Computed values

| Compound | Case | Theory | Remark | log10 of net reaction events per site per second at 150 °C, disregarding competing reactions | log10 of net reaction events per site per second at 250 °C, disregarding competing reactions | log10 of net reaction events per site per second at 350 °C, disregarding competing reactions |
|---|---|---|---|---|---|---|
| pristine TiN(100) | reaction [C3H3N2]* + Ru(tmm)(CO)3 → [C3H3N2]Ru(tmm)(CO)2* + CO (Ru(tmm)(CO)3 = tricarbonyl(trimethylenemethane)ruthenium) at a full inhibitor layer of imidazole (bound by imidazole → C3H3N2* + ½ H2; 3.9 per nm²), less one molecule per cell,, supercell area 1.78 nm², p_gas = 10 Pa | transition-state theory on optB88-vdW//r2SCAN+rVV10 | not checked against measurements; an unconfirmed saddle; with estimated vibrations | -2.6 | -1.2 | -1.3 |